First-principles data

## monolayer of WSe2, recoil ejection of Se from the surface, kick 50° from the outward normal at a random open azimuth to the Se atom, which has 3 Se-W bonds to the surface and is outermost, 1.51 nm² cell at 0 K, one trajectory after a recoil of 7.022 eV
r2SCAN molecular dynamics results
force pulling the Se atom back toward the surface at 271.16 fs: 0.14 eV/Å